Calculated properties

Formula & Symmetry & Method & Plasma frequency ω$_p$ [eV] & rms band velocity at the Fermi level [×10⁵ m/s] & Electrical resistivity times electron MFP [×10⁻¹⁶ Ω m²] & Lowest Drude plasma frequency [eV] & Maximum Drude plasma frequency [eV] & ρλ product along the best axis [×10⁻¹⁶ Ω m²] \\
\hline
Y3NS2 & Immm & r2SCAN & 5.02 & 7.31 & 14.8 & 3.96 & 5.82 & 12.0 \\
monoclinic HfZr$_4$Ru & C2/m, #12 & r2SCAN & 2.94 & 3.18 & 19.9 & 2.70 & 3.23 & 16.1 \\
orthorhombic Mg$_2$Zn & Pnma, #62 & r2SCAN & 6.59 & 9.44 & 11.3 & 6.47 & 6.75 & 11.2 \\
SrLa6In5 & Immm & r2SCAN & 2.00 & 2.45 & 33.4 & 1.81 & 2.10 & 29.9 \\
Ba2MgIn2Sb4 & C2/m & r2SCAN+rVV10 & 3.75 & 8.85 & 34.1 & 0.95 & 4.63 & 21.0 \\
ZnTi$_{3}$B$_{4}$ & Pmmm, orthorhombic & r2SCAN & 2.85 & 4.16 & 26.5 & 2.10 & 3.28 & 19.4 \\
tetragonal Mg$_9$InAl$_2$ & P4/mmm, #123 & r2SCAN & 7.37 & 10.8 & 10.1 & 6.96 & 7.56 & 9.69 \\
trigonal Mg$_3$Ag$_4$Zn$_2$In$_2$ & P$\bar{3}$m1, #164 & r2SCAN & 6.24 & 11.1 & 14.9 & 5.58 & 6.54 & 14.0 \\
trigonal CoPtRuO$_6$ & P$\bar{3}$1c, #163 & r2SCAN+U & 1.52 & 1.41 & 33.0 & 1.35 & 1.80 & 23.5 \\
rhombohedral MgGe$_2$ & R$\bar{3}$m, #166 & r2SCAN & 4.38 & 7.80 & 21.2 & 3.75 & 5.44 & 14.6 \\
monoclinic Zn$_{11}$InGa & C2/m, #12 & r2SCAN & 7.21 & 10.6 & 10.7 & 6.34 & 8.00 & 9.15 \\
rhombohedral Ca$_4$PdAgAu$_2$ & R$\bar{3}$m, #166 & r2SCAN & 5.58 & 6.46 & 11.3 & 5.44 & 5.65 & 11.1 \\
rhombohedral K$_2$ScTe$_3$O$_{12}$ & R$\bar{3}$m, #166 & r2SCAN & 1.07 & 1.47 & 66.0 & 0.75 & 1.51 & 35.6 \\
Sm5Ru19P12 & P-62m & r2SCAN & 2.00 & 2.34 & 30.5 & 1.24 & 2.99 & 14.0 \\
Pd6AlSb2 & P-62m & r2SCAN & 3.78 & 7.24 & 26.3 & 3.74 & 3.80 & 24.8 \\
monoclinic Na$_2$PaPuS$_4$ & P2/m, #10 & r2SCAN & 0.91 & 1.55 & 95.0 & 0.57 & 1.31 & 44.8 \\
hexagonal ScTi$_5$Ga$_3$ & P6$_3$/mcm, #193 & r2SCAN & 2.17 & 2.03 & 23.0 & 1.43 & 3.16 & 11.7 \\
orthorhombic CuPdIrS$_4$ & Imma, #74 & r2SCAN & 0.83 & 2.03 & 160 & 0.81 & 0.86 & 136 \\
SrMg3Pt2 & C2/m & r2SCAN & 3.27 & 4.75 & 24.0 & 2.94 & 3.67 & 19.7 \\
tetragonal MgZrPd$_6$ & P4/mmm, #123 & r2SCAN & 3.98 & 3.79 & 13.9 & 3.90 & 4.02 & 13.2 \\
monoclinic Y$_3$Ni$_2$Sn$_4$ & C2/m, #12 & r2SCAN & 2.94 & 3.80 & 23.3 & 1.87 & 3.58 & 16.6 \\
tetragonal Sc$_2$RhGa$_2$ & P4/mbm, #127 & r2SCAN & 3.34 & 3.98 & 18.2 & 2.05 & 4.99 & 8.30 \\
hexagonal YCu$_2$In$_3$ & P6/mmm, #191 & r2SCAN & 4.32 & 6.70 & 18.7 & 3.97 & 4.49 & 17.1 \\
orthorhombic CaGaAs & Cmcm, #63 & r2SCAN & 1.14 & 5.39 & 212 & 0.75 & 1.64 & 111 \\
MgAgIn & I4mm & r2SCAN & 7.02 & 12.5 & 13.4 & 3.42 & 8.25 & 9.91 \\
Eu3ReO6 & P21/c & r2SCAN & 0.62 & 0.50 & 68.8 & 0.54 & 0.67 & 60.0 \\
VPt6Sn & P4/mmm & r2SCAN & 2.87 & 3.13 & 20.9 & 1.93 & 3.23 & 17.1 \\
tetragonal Rh$_3$GaAl$_2$ & P4/mmm, #123 & r2SCAN & 4.71 & 6.85 & 17.6 & 4.65 & 4.75 & 17.2 \\
tetragonal Y$_2$CdGe$_2$ & P4/mbm, #127 & r2SCAN & 2.93 & 5.18 & 31.4 & 2.68 & 3.38 & 21.9 \\
tetragonal In$_8$As & I4/mmm, #139 & r2SCAN & 6.55 & 9.49 & 11.6 & 6.25 & 7.11 & 10.3 \\
Hf8Ni21 & P-1 & r2SCAN & 1.79 & 1.57 & 26.4 & 1.67 & 1.92 & 22.9 \\
tetragonal NbNiPt$_5$ & P4/mmm, #123 & r2SCAN & 4.41 & 4.36 & 12.1 & 4.32 & 4.46 & 12.0 \\